DFT results

Within PBEsol (partly with r2SCAN force constants) + T-matrix and Boltzmann transport, silicon-site cobalt (Co<sub>Si</sub>) in 3C-SiC in F-43m (charge state +1, free-carrier scattering neglected, defect concentration 1 × 10²⁰ cm⁻³) (remark: the same calculation in r2SCAN missed its lab check on dopants that give free carriers; from a small supercell, whose images affect the defect strongly) is found to have an average defect scattering rate of 2 THz phonons from mass contrast alone of 0.10 ns⁻¹, an average defect scattering rate of 3 THz phonons from mass contrast alone of 0.63 ns⁻¹, an average defect scattering rate of 4 THz phonons from mass contrast alone of 2.8 ns⁻¹, an average defect scattering rate of 6 THz phonons from mass contrast alone of 42 ns⁻¹, an average defect scattering rate of 8 THz phonons from mass contrast alone of 90 ns⁻¹ and an average defect scattering rate of 12 THz phonons from mass contrast alone of 40 ns⁻¹.
Gallium-site tin (Sn<sub>Ga</sub>) in beta-Ga<sub>2</sub>O<sub>3</sub> (octahedral Ga site, +1 charge state, free-carrier scattering neglected, defect concentration 1×10²⁰ cm⁻³) was studied in PBEsol (partly with r2SCAN force constants) + T-matrix and Boltzmann transport (remark: the same calculation in r2SCAN missed its lab check on dopants that give free carriers), where its average defect scattering rate of 1.5 THz phonons from mass contrast alone equals 0.30 ns⁻¹, its average defect scattering rate of 2 THz phonons from mass contrast alone equals 1.4 ns⁻¹, its average defect scattering rate of 3 THz phonons from mass contrast alone equals 15 ns⁻¹, its average defect scattering rate of 4 THz phonons from mass contrast alone equals 25 ns⁻¹ and its average defect scattering rate of 6 THz phonons from mass contrast alone equals 11 ns⁻¹.